DFT results

r²SCAN+rVV10 predicts that Si2H6 adsorbed on bare NiAl(110) (coverage 1.08 per nm², intact) (remark: partly dissociated, with a bond stretched by over 18%) has a work function change on adsorption of -0.24 eV.
rev-vdW-DF2 predicts that adsorbed Al(CH3)2 on Al3Sc(111) (mixed Al/Sc termination, Al precoverage 16.4 nm⁻²) (1.16 nm² cell) (remark: the surface itself rearranges; the layer rearranges into a lower form than its reference; an adsorbed state may be short-lived) has a work function change on adsorption of 0.04 eV and a highest harmonic wavenumber of the adsorbate of 3009 cm-1.